Formula	Symmetry	System	Theory	Remark	Result
Ni3Si (nickel silicide)	Pm-3m, no. 221	Bi at the Si position, chemical-potential range limited by precipitation of the pure elements or by vacancies forming spontaneously, without other compounds as competing phases	RPBE on r2SCAN geometries	not checked against measurements	solution energy (Ni-rich, Bi from bulk Bi) 1.42 eV; solution energy (Si-rich, Bi from bulk Bi) 3.13 eV
Mo3Al	Pm-3n	Cr on Mo's site	DFT-r2SCAN	not checked against measurements	solution energy (against bulk Cr and bulk Mo) 0.75 eV
RhAl	Pm-3m	Ga on Al's site	DFT-r2SCAN	not checked against measurements	solution energy (against bulk Ga and bulk Al) 0.87 eV
ordinary-density a-SiO2 from a bond-switching model, with one extra Ni atom	-	net charge +2, Fermi energy at midgap, cell average over ground-state sites	r2SCAN+rVV10 on r2SCAN geometries	not checked against measurements; the glass is a bond-switching model	solution energy (against bulk Ni) 3.98 eV; solution energy (against a free Ni atom) -0.87 eV